rMGGAC gives Mg2AsN3 (space group #36) an electron effective mass of 0.29 mₑ.
MS1 predicts that Ca3GeF2 (space group Cmcm) has an electron effective mass of 0.19 mₑ.
optPBE-vdW gives Mg2AlGaAs2O2 (space group Pc) an electron effective mass of 0.16 mₑ.
r2SCAN meta-GGA predicts that BaCaGeS4 (space group #11) has an electron effective mass of 0.87 mₑ.
HSE06 hybrid DFT predicts that CsZnP (space group P-6m2) has an electron effective mass of 0.21 mₑ.
SCAN predicts that PbB2Se2S2 (space group #5) (remark: doubtful) has an electron effective mass of 0.88 mₑ.
mBEEF gives lithium hafnium chloride (Li2HfCl6) (space group #148) (remark: doubtful) an electron effective mass of 3.27 mₑ.
LDA (VWN) predicts that CsK2LiCl4 (space group Cmmm) has an electron effective mass of 0.43 mₑ.
MGGAC gives H2ScBr5 (space group #1) (remark: doubtful) an electron effective mass of 1.89 mₑ.
HISS gives In5P2As3 (space group I-4m2) an electron effective mass of 0.06 mₑ.
DFT-LDA gives KCa2InI6 (space group #146) an electron effective mass of 0.76 mₑ.
r2SCAN+rVV10 predicts that Ag3Co3SeS5 (space group #8) has an electron effective mass of 0.41 mₑ.